Computed values

Calculations on ordered Si₂.₅Ge₀.₅P₄ [Cc] with DFT-r2SCAN yield a highest zone-centre vibration of the computed cell of 530.3 cm⁻¹ and an energy of mixing from Si3P4 and Ge3P4 in the P31c structure of 3.115 meV/atom.
With MACE-MPA-0 (machine-learned potential), we obtain for Au2In2SnSb [P-4m2] a bulk modulus of 60 GPa.
Calculations on Pb₅Si₂C [Cmm2] with rSCAN yield a density of states within about 0.2 eV of the Fermi level of 0.432 states/eV per atom.
With DFT-r2SCAN, we obtain for Sc₂HfPt₃ [Immm] a volume of 18.6 Å³ per atom.
With r²SCAN+D3(BJ), we obtain for Zr₂PtS₆ [P3̄m1] (+2% uniaxial strain along [1-100]) a calculated smallest direct gap of 1.391 eV.
With BEEF-vdW, we obtain for ZrFe₄Au [F4̄3m] a magnetic moment of 1.41 μB per atom.
With DFT-HSE06, we obtain for Sr2AuAs [R-3m] (remark: doubtful: it includes the strain energy of another functional's geometry) an energy relative to the Fm-3m structure of 36.21 meV/atom.
Calculations on K₂CoF₂Br₂ [C2/m] with DFT-HSE06 yield a magnetic moment of 0.43 μB per atom.
Calculations on RbBrF₂ [P6₃/mmc] (+2% biaxial strain in the (0001) plane) with SevenNet-0 (machine-learned potential) yield a lowest optical phonon at the zone centre (negative if imaginary) of 14.00 cm⁻¹.
With DFT (LDA), we obtain for BeZn₂SeTe₂ [P6₃mc] a calculated band gap of 0.80 eV.
Calculations on ordered Hf₀.₇₅Zr₀.₂₅N [P4/mmm] with rev-vdW-DF2 yield a density of states within about 0.2 eV of the Fermi level of 0.297 states/eV per atom.
Calculations on 1T-HfSe2 [P-3m1] (-2.4% biaxial strain in the (0001) plane) with rVV10 (remark: doubtful) yield a lattice thermal conductivity along the c axis at 300 K of 1.759 W/(m K).
Calculations on Na2YBiTeSe3 [Pm] with DFT-HSE06 yield a calculated band gap of 2.32 eV.
Calculations on V2Pd [P4/nmm] with PET-OMAD-S (machine-learned potential) yield a formation energy of -0.19 eV per atom.
With optB88-vdW, we obtain for MgZr₂Rh₃ [P4/mmm] a density of states within about 0.2 eV of the Fermi level of 0.620 states/eV per atom.
With DFT-r2SCAN, we obtain for In₂Ga₂S₅Se [C2] (-1.5% uniaxial strain along [100]) a volume of 20.7 Å³ per atom.
With PET-OMat-S+D3(BJ) (machine-learned potential), we obtain for Zn₂SnGeN₄ [I4̄] a shear modulus (Hill average) of 79.44 GPa, a Young's modulus (Hill average) of 202.9 GPa, an elastic constant C11 of 212.0 GPa, an elastic constant C12 of 117.7 GPa, an elastic constant C13 of 122.2 GPa and an elastic constant C33 of 218.3 GPa.
With DFT-r2SCAN, we obtain for wurtzite gallium(III) nitride [P6₃mc] (+2.4% uniaxial strain along [11-20]) a mean transverse strain of -0.596 %.
Calculations on Cu₂ZnIn₂Se₄S [Cm] with SCAN+rVV10 (remark: doubtful: it includes the strain energy of another functional's geometry) yield a formation energy of -0.57 eV per atom.
Calculations on Nb3Mo [Immm] with HSE03 yield a density of states within about 0.2 eV of the Fermi level of 0.821 states/eV per atom and a mean Fermi velocity of 5.106 10⁵ m/s.
Calculations on BaSrGeTe5 [P1] with DFT-HSE06 (remark: doubtful: it includes the strain energy of another functional's geometry) yield an energy of mixing from Ba2GeTe5 and Sr2GeTe5 in the Cm structure of 3.863 meV/atom.
Calculations on VNbCN [I41md] with DFT-PBEsol yield a lowest optical phonon at the zone centre (negative if imaginary) of 130.7 cm⁻¹.
Calculations on NaIrS₂ [R3̄m] with optB88-vdW yield a volume of 18.1 Å³ per atom.
Calculations on 1T-SnSe2 [P-3m1] (+4.5% uniaxial strain along [11-20], other dimensions held) with r²SCAN+rVV10 yield an energy relative to the unstrained cell of 16.42 meV/atom and a uniaxial stress, positive in tension of 4.174 GPa.